α-V2Zn3O8 by DFT (r2SCAN) → lattice thermal conductivity in its best direction at 300 K by the Boltzmann equation in r2SCAN 3.84 W/(m K)
trigonal ZnMgTeSe (P3m1, #156), temperature: 300 by DFT (r2SCAN) → lattice thermal conductivity in its best direction at 300 K by the Boltzmann equation in r2SCAN 14.46 W/(m K), mean lattice thermal conductivity with one isotope of each element at 300 K by the Boltzmann equation in r2SCAN 13.95 W/(m K), share of the heat-carrying phonons' scattering that is by four-phonon collisions at 300 K by the Boltzmann equation in r2SCAN 16.2 %, free path beyond which half of the heat is carried at 300 K by the Boltzmann equation in r2SCAN 109.6 nm, lattice thermal conductivity along a at 300 K by the Boltzmann equation in r2SCAN 14.46 W/(m K), lattice thermal conductivity along b at 300 K by the Boltzmann equation in r2SCAN 14.46 W/(m K)
Ga3AlN4 (Cm) by DFT (r2SCAN) → lattice thermal conductivity in its best direction at 300 K by the Boltzmann equation in r2SCAN 158.42 W/(m K)
Rb2Zn5As4 (Cmcm) by DFT (r2SCAN) → lattice thermal conductivity in its best direction at 300 K by the Boltzmann equation in r2SCAN 1.64 W/(m K)
orthorhombic CdSmCsS3 (Cmcm, #63) by DFT (r2SCAN) → lattice thermal conductivity in its best direction at 300 K by the Boltzmann equation in r2SCAN 1.91 W/(m K), rise in the lattice thermal conductivity in r2SCAN at 300 K with one isotope of each element 1.31 %
trigonal Mg4Bi2O9 (P-3c1, #165) by DFT (r2SCAN) → lattice thermal conductivity in its best direction at 300 K by the Boltzmann equation in r2SCAN 9.13 W/(m K)
Cd4Te3Se (P-43m) by r²SCAN+rVV10 → lattice thermal conductivity in its best direction at 300 K by the Boltzmann equation in r2SCAN 3.36 W/(m K)
hexagonal GaInSe3 (P61, #169) by DFT (r2SCAN) → lattice thermal conductivity in its best direction at 300 K by the Boltzmann equation in r2SCAN 2.12 W/(m K)
orthorhombic MgB4 (Pnma, #62) by DFT (r2SCAN) → lattice thermal conductivity in its best direction at 300 K by the Boltzmann equation in r2SCAN 17.18 W/(m K)
sphalerite ZnTe, temperature: 300, grain: 20 by DFT (r2SCAN) → lattice thermal conductivity in its best direction at 300 K by the Boltzmann equation in r2SCAN 19.11 W/(m K), mean lattice thermal conductivity with one isotope of each element at 300 K by the Boltzmann equation in r2SCAN 19.93 W/(m K), share of the heat-carrying phonons' scattering that is by four-phonon collisions at 300 K by the Boltzmann equation in r2SCAN 23.4 %, free path beyond which half of the heat is carried at 300 K by the Boltzmann equation in r2SCAN 454.6 nm, lattice thermal conductivity along a at 300 K by the Boltzmann equation in r2SCAN 19.11 W/(m K), lattice thermal conductivity along b at 300 K by the Boltzmann equation in r2SCAN 19.11 W/(m K) [experiment: thermal conductivity 0.18 W/(cm K) (300 K, lattice part)]
tetragonal Zn4CdO5 (I-4m2, #119) by DFT (r2SCAN) → lattice thermal conductivity in its best direction at 300 K by the Boltzmann equation in r2SCAN 18.78 W/(m K)
wurtzite-stannite ZnCu2SiS4 by DFT (r2SCAN) → lattice thermal conductivity in its best direction at 300 K by the Boltzmann equation in r2SCAN 8.64 W/(m K)
hexagonal BaAlBO3F2 (P-62c, #190) by DFT (r2SCAN) → lattice thermal conductivity in its best direction at 300 K by the Boltzmann equation in r2SCAN 3.16 W/(m K)
zincblende ZnSe (F-43m, #216) by r²SCAN+rVV10 → lattice thermal conductivity in its best direction at 300 K by the Boltzmann equation in r2SCAN 20.77 W/(m K)
rhombohedral Sr3GeN3 (R-3, #148) by DFT (r2SCAN) → lattice thermal conductivity in its best direction at 300 K by the Boltzmann equation in r2SCAN 4.94 W/(m K)
monoclinic CuBi2Se3Cl (P21/m, #11) by r²SCAN+rVV10 → lattice thermal conductivity in its best direction at 300 K by the Boltzmann equation in r2SCAN 1.19 W/(m K)
stannite-type ZnCu2SiTe4 by DFT (r2SCAN) → lattice thermal conductivity in its best direction at 300 K by the Boltzmann equation in r2SCAN 9.22 W/(m K)
monoclinic Al2Ge2O7 (C2/c, #15) by DFT (r2SCAN) → lattice thermal conductivity in its best direction at 300 K by the Boltzmann equation in r2SCAN 12.53 W/(m K)
monoclinic ZnCd2S3 (Cc, #9) by r²SCAN+rVV10 → lattice thermal conductivity in its best direction at 300 K by the Boltzmann equation in r2SCAN 7.66 W/(m K)
rhombohedral Sc2Zn2O5 (R3m, #160) by DFT (r2SCAN) → lattice thermal conductivity in its best direction at 300 K by the Boltzmann equation in r2SCAN 11.92 W/(m K)
Ba5Al6O14 (Cmc21) by DFT (r2SCAN) → lattice thermal conductivity in its best direction at 300 K by the Boltzmann equation in r2SCAN 3.50 W/(m K)
cubic TiCu4Te4 (P-43m, #215), temperature: 300 by r²SCAN+rVV10 → lattice thermal conductivity in its best direction at 300 K by the Boltzmann equation in r2SCAN 5.24 W/(m K), mean lattice thermal conductivity with one isotope of each element at 300 K by the Boltzmann equation in r2SCAN 5.30 W/(m K), share of the heat-carrying phonons' scattering that is by four-phonon collisions in r2SCAN with dispersion forces at 300 K 12.9 %, free path beyond which half of the heat is carried at 300 K by the Boltzmann equation in r2SCAN 123.9 nm, lattice thermal conductivity along a at 300 K by the Boltzmann equation in r2SCAN 5.24 W/(m K), lattice thermal conductivity along b at 300 K by the Boltzmann equation in r2SCAN 5.24 W/(m K)
orthorhombic Sc2SeS2 (Fddd, #70), temperature: 300 by DFT (r2SCAN) → lattice thermal conductivity in its best direction at 300 K by the Boltzmann equation in r2SCAN 5.35 W/(m K), mean lattice thermal conductivity with one isotope of each element at 300 K by the Boltzmann equation in r2SCAN 5.11 W/(m K), share of the heat-carrying phonons' scattering that is by four-phonon collisions at 300 K by the Boltzmann equation in r2SCAN 3.8 %, free path beyond which half of the heat is carried at 300 K by the Boltzmann equation in r2SCAN 58.2 nm, lattice thermal conductivity along a at 300 K by the Boltzmann equation in r2SCAN 5.35 W/(m K), lattice thermal conductivity along b at 300 K by the Boltzmann equation in r2SCAN 5.08 W/(m K)
chalcopyrite MgSiAs2 by DFT (r2SCAN) → lattice thermal conductivity in its best direction at 300 K by the Boltzmann equation in r2SCAN 21.49 W/(m K)